Calculated properties

crystal & theory & sensitivity of stacking-fault energy to solute concentration [mJ/m² per at.%] & stacking fault energy at zero solute concentration [mJ/m²] & volume increase per atom of solute in solid solution [Å3] \\
\hline
tin in copper & r²SCAN & -6.47 & 51.1 & 10.6 \\
gallium in copper & r²SCAN & -4.34 & 51.1 & 2.93 \\
rhenium in copper & r²SCAN & -1.22 & 51.1 & 4.50 \\
strontium in copper & r²SCAN & -5.46 & 51.1 & 20.6 \\